Computed values

compound & theory & remark & result \\
\hline
ZnTe$_{0.125}$S$_{0.875}$/Zn$_{0.5625}$Mg$_{0.4375}$S$_{0.625}$Se$_{0.375}$ on a (110) Zn$_{0.9375}$Cd$_{0.0625}$S substrate & HSE06+SOC & - & CBO (Zn0.5625Mg0.4375S0.625Se0.375 − ZnTe0.125S0.875) 0.0854 eV; VBO (ZnTe0.125S0.875 − Zn0.5625Mg0.4375S0.625Se0.375) 0.471 eV; calculated bandgap of ZnTe0.125S0.875 2.64 eV; calculated bandgap of Zn$_{0.5625}$Mg$_{0.4375}$S$_{0.625}$Se$_{0.375}$ 3.20 eV \\
PbSn$_{0.5}$Zr$_{0.5}$O$_{3}$/YLuO$_{3}$ on a (001) KTaO$_{3}$ substrate & a dielectric-dependent hybrid+SOC & - & calculated bandgap of PbSn0.5Zr0.5O3 3.10 eV; calculated bandgap of YLuO$_{3}$ 6.34 eV \\
cubic platinum(111)/cubic SrHg(111) & r2SCAN+rVV10 & - & work of separation per unit area 2.83 J/m^2; closest atomic contact across the interface 2.77 Å; work function of Pt minus that of SrHg 2.80 eV \\
cubic calcium(110)/orthorhombic AlGaN$_{2}$(100) [wurtzite (11-20)] stack & r2SCAN+rVV10 with HSE06 band edges & this method failed a lab check: a barrier's change between two metals on one substrate & electron Schottky barrier 1.85 eV; hole Schottky barrier 2.53 eV \\
P-6m2 WN(10-10) on I4/mcm Hf2Si(211), fit 3 & r2SCAN+rVV10 & - & work of separation per unit area 3.68 J/m^2; closest atomic contact across the interface 1.80 Å; work function of WN minus that of Hf$_{2}$Si 0.899 eV \\
germanium(111) contacted by potassium & DFT-r2SCAN & - & interfacial energy σ 0.0129 J/m^2 \\
4H-SiC–amorphous Si$_{0.1}$Hf$_{0.9}$O$_{2}$ interface & dielectric-dependent PBE0 & a learned potential made the glass & calculated E$_{g}$ (insulator) 6.48 eV \\
film of tetragonal BST50(100) [perovskite (110)] on cubic gallium arsenide (110) & r2SCAN+rVV10 with HSE06 band edges & - & VBO (BaSrTi$_{2}$O$_{6}$ − GaAs) -3.36 eV; CBO (BaSrTi$_{2}$O$_{6}$ − GaAs) -1.36 eV \\
gold(111)/litharge-structured lead(II) oxide (001) & r2SCAN+rVV10 & this method failed a lab check: a work of adhesion's change between two substrates & interface separation energy 0.660 J/m^2; metal–substrate work of adhesion W$_{a}$ (not exceeding 2σ_metal) 0.661 J/m^2; wetting angle 117 degrees \\
orthorhombic magnesium heptaboride (001)/cubic indium arsenide (110), lattice match 2 & r2SCAN+rVV10 & - & work of separation per unit area 1.82 J/m^2; closest atomic contact across the interface 2.05 Å; dipole-induced potential shift at the interface -0.160 eV \\
cubic copper(110)/hexagonal molybdenum ditelluride (0001), lattice match 2 & r2SCAN+rVV10 & this method failed a lab check: work of separation & work of separation per unit area 1.02 J/m^2 \\
cubic scandium monoselenide (100)/cubic lithium oxide (111) & r2SCAN+rVV10 & this method failed a lab check: work of separation & work of separation per unit area 0.486 J/m^2 \\
orthorhombic thorium diselenide (001)/monoclinic niobium pentoxide (111) & r2SCAN+rVV10 & - & work of separation per unit area 1.08 J/m^2; closest atomic contact across the interface 2.28 Å; dipole-induced potential shift at the interface 0.153 eV \\
orthorhombic calcium orthostannate (010)/rhombohedral nickel bromide (0001) & r2SCAN+rVV10 & - & work of separation per unit area 0.398 J/m^2; closest atomic contact across the interface 3.09 Å; dipole-induced potential shift at the interface -0.687 eV \\
tetragonal Ir$_{3}$Si(001)/orthorhombic Bi$_{2}$TeO$_{6}$(010) stack & r2SCAN+rVV10 with HSE06 band edges & this method failed a lab check: a barrier's change between two metals on one substrate & electron Schottky barrier 0.191 eV; hole Schottky barrier 2.77 eV \\
tetragonal platinum manganese (001)/tetragonal zinc phosphide (001) & r2SCAN+rVV10 & - & closest atomic contact across the interface 2.34 Å \\